| compound | space group | method | result |
|---|---|---|---|
| O1 P3 Sr3 Ta1 | Pnma | r²SCAN+rVV10 shifted to the HSE06 gap | refractive index at 589 nm (along a) 2.67; refractive index at 589 nm (along b) 3.31; refractive index at 589 nm (along c) 3.34 |
| Bi3 K3 O8 Sn1 | R-3m | r²SCAN shifted to the HSE06 gap with spin–orbit coupling | refractive index at 589 nm (across c) 2.39; refractive index at 589 nm (along c) 2.12 |
| Mg2 Rh3 Zr2 | R-3m | r2SCAN | states at the Fermi level per eV per atom of its element (Zr 4d) 0.72; states at the Fermi level per eV per atom of its element (Rh 4d) 0.26 |
| C1 N4 Zr5 | R-3m | r2SCAN | states at the Fermi level 0.29 per eV per atom |